First-principles data

| Compound | Case | Theory | Remark | Result |
|---|---|---|---|---|
| fluorinated monoclinic HfO2(-111) surface (18.3 F/nm²) | surface F atom (bonded to Hf, and to Ta of the adsorbate; 0.1 Å above the adsorbate-free surface's top heavy atom) beside intact adsorbed TaCl5, θ = 0.76 nm⁻² | r2SCAN+rVV10 | the surface is metastable, as it has a lower form; partly dissociated, with a bond stretched by over 18%; a bond of the surface opens | bond distance R(F–Hf) 2.08 Å; d(F–Ta_ads) 2.07 Å |
| (111)-oriented TiN with one NH on every N site of the next growth layer | F atom (bonded to Hf; accepting an H bond from N; one of 4 alike) of intact adsorbed HfF4, θ = 1.08 nm⁻² | r2SCAN+rVV10 | an idealized termination | bond distance R(F–Hf) 1.98 Å; accepted H-bond length (H···acceptor, N donor) 1.86 Å; Δz above the uppermost heavy atom of the adsorbate-free surface 2.5 Å |